Computed values

Crystal, Space group, Method, Strongest infrared line [cm-1], Strongest infrared line's intensity [km/mol], Total infrared intensity [km/mol], Highest polar longitudinal frequency [cm-1]
Ag2SbBS4, Pmn21, r²SCAN, 627, 1166, 3935, 660